Task: estimate the DFT (r2SCAN) result for CsAuC2N2 [R-3].
Answer: volume 29 Å³ per atom

Q: What does HSE06@PBE give for rhombohedral moly disulfide?
A: The computed band gap is 1.2 eV.

Q: What does DFT (PBEsol) give for FeNiB [Fmmm] (+3% uniaxial strain along [001])?
A: The density of states within about 0.2 eV of the Fermi level is 0.842 states/eV per atom, the spin polarisation near the Fermi level is -0.21 %, the largest spin moment on one atom is 1.543 μB, the energy relative to the unstrained cell is 7.218 meV/atom and the uniaxial stress, positive in tension is 8.758 GPa.

Q: What does DFT (PBE) give for tetragonal Sr2AlTaO6 (strontium aluminum tantalate) [No. 123]?
A: The mean electron effective mass is 0.42 electron masses.

Q: What does DFT (PBEsol) give for scheelite-type zirconium orthogermanate (remark: doubtful)?
A: The hole mass (harmonic mean over directions) is 1.459 m_e.

Q: What does DFT (PBEsol) give for hexagonal Mg2Ni [P6222] (-2.4% biaxial strain in the (10-10) plane)?
A: The density of states within about 0.4 eV of the Fermi level is 0.469 states/eV per atom, the energy relative to the unstrained cell is 9.183 meV/atom and the mean in-plane stress, positive in tension is -3.807 GPa.

Task: estimate the AM05 result for tetragonal Sr2ZrNbO6 [No. 123] (initially P4mm).
Answer: formation energy -3.2 eV per atom

Q: What does rev-vdW-DF2 give for monoclinic MnPTe3 [No. 12]?
A: The formation energy is 0.0 eV per atom.

Q: What does DFT (PBEsol) give for monoclinic SiGe [No. 8] (+3% [100] uniaxial strain) (remark: doubtful: the gap is so narrow that the bands may be crossed or inverted)?
A: The computed band gap is 0.1 eV.
In experiments on Si0.5Ge0.5 (alloy, amorphous), the optical gap is 1.45 eV (film, hydrogenated a-Si,Ge:H, about 50 at.% Ge, glow discharge, Tauc plot).

Q: What does DFT (r2SCAN) give for monoclinic SnGeSiS6 [No. 9] (ε_biax = -1% in the (001) plane)?
A: The lattice constant a is 12.76 Å, the lattice constant b is 12.77 Å, the lattice constant c is 5.939 Å, the density is 3.129 g/cm³, the mean distance to the nearest neighbour is 2.194 Å and the shortest distance from Sn to its first shell of neighbours is 2.398 Å.

Q: What does DFT (PBE) give for trigonal NiCuAl [No. 156]?
A: The volume is 13 Å³ per atom.

Task: estimate the PET-OMat-S (machine-learned potential) result for rhombohedral NbWAl10 [No. 148] (-2% [0001] uniaxial strain).
Answer: volume 16 Å³ per atom